DFT results

| Compound | Space group | Functional | Result |
|---|---|---|---|
| rock-salt HfC | Fm-3m | r2SCAN | Drude plasma energy ħΩ_p 3.74 eV; rms Fermi velocity ⟨v_F²⟩^(1/2) 7.65 ×10⁵ m/s; ρ_0λ product 27.8 ×10⁻¹⁶ Ω m² |
| trigonal MgHf₃Co₈ | P3m1 | r2SCAN | Drude plasma energy ħΩ_p 2.91 eV; rms Fermi velocity ⟨v_F²⟩^(1/2) 2.07 ×10⁵ m/s; ρ_0λ product 14.3 ×10⁻¹⁶ Ω m²; minimum plasma frequency 2.74 eV; maximum Drude plasma frequency 2.99 eV; ρλ product along the best axis 13.9 ×10⁻¹⁶ Ω m² |
| Fe7Ge3 | C2/m | r2SCAN | Drude plasma energy ħΩ_p 4.79 eV; rms Fermi velocity ⟨v_F²⟩^(1/2) 4.66 ×10⁵ m/s; ρ_0λ product 11.8 ×10⁻¹⁶ Ω m²; minimum plasma frequency 4.33 eV; maximum Drude plasma frequency 5.11 eV; ρλ product along the best axis 10.9 ×10⁻¹⁶ Ω m² |
| cubic LiPd₂Pb | Fm-3m | r2SCAN | Drude plasma energy ħΩ_p 6.91 eV; rms Fermi velocity ⟨v_F²⟩^(1/2) 8.78 ×10⁵ m/s; ρ_0λ product 9.11 ×10⁻¹⁶ Ω m² |